Computed values

Crystal & System & Functional & Remark & Result \\
\hline
Pt on Ti's site in amorphous TiN & mean over sites & RPBE on r2SCAN geometries & not checked against measurements; a learned potential made the glass; only 1 site gave a value; sites were chosen for an easy hop of the host's atom & binding energy to a neighbouring Ti vacancy (positive if they attract) 0.06 eV; activation energy of the vacancy hop relative to Ti's own (barrier difference less binding) -0.31 eV \\
Be_Ti substitutional defect in amorphous Ti$_{35}$Al$_{15}$N$_{50}$ & site-averaged & PBEsol on r2SCAN geometries & not checked against measurements; a learned potential made the glass; only 1 site gave a value; sites were chosen for an easy hop of the host's atom & binding energy to a neighbouring Ti vacancy (positive if they attract) -0.45 eV; barrier to hop into a neighbouring Ti vacancy 0.25 eV; activation energy of the vacancy hop relative to Ti's own (barrier difference less binding) -0.02 eV \\
V on Ti's site in amorphous Ti35Al15N50 & mean over sites & PBEsol on r2SCAN geometries & not checked against measurements; a learned potential made the glass; only 2 sites gave a value; sites were chosen for an easy hop of the host's atom & binding energy to a neighbouring Ti vacancy (positive if they attract) -0.20 eV; activation energy of the vacancy hop relative to Ti's own (barrier difference less binding) 0.56 eV \\
Na_Ti substitutional defect in amorphous Ti$_{47}$N$_{33}$O$_{20}$ & site-averaged & PBEsol on r2SCAN geometries & not checked against measurements; a learned potential made the glass; sites were chosen for an easy hop of the host's atom & binding energy to a neighbouring Ti vacancy (positive if they attract) -0.22 eV; barrier to hop into a neighbouring Ti vacancy 0.30 eV; activation energy of the vacancy hop relative to Ti's own (barrier difference less binding) -0.51 eV \\